First-principles data

Compound & Theory & Remark & Result \\
\hline
HfRh on AlGaAs2(001) & r²SCAN with HSE06 band edges & this method failed its lab check & electron Schottky barrier 0.82 eV; hole Schottky barrier 0.92 eV \\
AlGaAs2(112) [zincblende (110)]/InGaAs2(112) [zincblende (110)] interface, lattice match 2 & r²SCAN+rVV10 with dielectric-dependent hybrid r²SCAN band edges & not checked against measurements & VBO (AlGaAs2 relative to InGaAs2) -0.45 eV; CBO (AlGaAs2 relative to InGaAs2) 0.82 eV \\
Ni(111) in contact with BaO(001) & r²SCAN+rVV10 & this method failed a lab check: a work of adhesion's change between two substrates & ideal work of separation 1.02 J m-2; work of adhesion (limited to the metal's work of cohesion) 1.02 J m-2; equilibrium wetting angle θeq 126 deg \\
AlGaN2(100) [wurtzite (11-20)] on top of Ba4Sb2O(001) & r²SCAN+rVV10 & - & ideal work of separation 0.91 J m-2; shortest interatomic distance across the interface 2.75 Å; interface dipole (ID) 0.86 eV \\
As2Te3(100) on top of HfSe3(001) & r²SCAN+rVV10 & - & ideal work of separation 0.22 J m-2; shortest interatomic distance across the interface 3.62 Å; interface dipole (ID) 0.01 eV \\
Ag(001) on TeO2(101) (paratellurite structure) & r²SCAN+rVV10 with HSE06 band edges & - & electron Schottky barrier 1.32 eV \\
ZrGe on α-Ga2O3(11-20) & DFT (r2SCAN) & - & interface energy E_int -3.39 J m-2 \\
rhombohedral Ga2O3(10-11) on top of SrCaSi(100) & r²SCAN+rVV10 & - & ideal work of separation 2.31 J m-2; shortest interatomic distance across the interface 2.18 Å; interface dipole (ID) 2.83 eV \\
Ca2ZnN2(001) on top of TiO2(112) [I4_1/amd] & r²SCAN+rVV10 & - & ideal work of separation 0.93 J m-2; shortest interatomic distance across the interface 2.42 Å; interface dipole (ID) -3.58 eV \\
AlN(10-10) on top of BaAl2O4(0001) & r²SCAN+rVV10 & - & ideal work of separation 2.80 J m-2; shortest interatomic distance across the interface 1.79 Å; interface dipole (ID) 0.78 eV \\
CoAl on AlGaSb2(001) & DFT (r2SCAN) & - & interface energy E_int 1.10 J m-2 \\
LaGa2(10-11) on top of Ta4AlC3(0001) & r²SCAN+rVV10 & - & ideal work of separation 2.92 J m-2; shortest interatomic distance across the interface 2.62 Å; work function difference (LaGa2 minus Ta4AlC3) -1.20 eV \\